Computed values

Calculations on a near-interface V_Ga for Si$_3$N$_4$ on polar-face Al$_{0.25}$Ga$_{0.75}$N (3.2 Å into the Al0.25Ga0.75N from interface 1, the metal face, (0001), of Al0.25Ga0.75N against Si3N4) with TASK (remark: one site in one model; one charge is only metastable; the defect moves or rebonds away from this site; the same calculation in HSE06 missed its lab check) yield an E$_t$ − E$_v$ (+4/+3), Al$_{0.25}$Ga$_{0.75}$N of -0.23 eV. With HSE06, we obtain for the oxygen-vacancy–nitrogen complex near the interface of Al$_2$O$_3$-capped Al$_{0.25}$Ga$_{0.75}$N(0001) (1.1 Å into the amorphous Al2O3 from interface 2, the N face, (000-1), of Al0.25Ga0.75N against Al2O3) (remark: one site in one model; this method missed its lab check) an E$_t$ − E$_v$ (+1/0), Al$_{0.25}$Ga$_{0.75}$N of 0.94 eV and an E$_t$ − E$_v$ (0/-1), Al$_{0.25}$Ga$_{0.75}$N of 2.15 eV. With HSE06, we obtain for Al on Si's site near the interface of SiO2 on the polar faces of Al0.25Ga0.75N (1.3 Å into the amorphous SiO2 from interface 2, the N face, (000-1), of Al0.25Ga0.75N against SiO2, at a site bonded to 1 N + 3 O) (remark: one site in one model; involves a charge at which the stack's own anions bond to each other; this method missed its lab check) an E$_t$ − E$_v$ (+1/0), Al$_{0.25}$Ga$_{0.75}$N of 0.77 eV, an E$_C$ − E$_t$ (+1/0, Al$_{0.25}$Ga$_{0.75}$N) of 2.95 eV, a defect level (+1/0) above E$_V$ of a-SiO$_2$ of 1.63 eV and a trap level (+1/0) below E$_C$ of a-SiO$_2$ of 5.85 eV.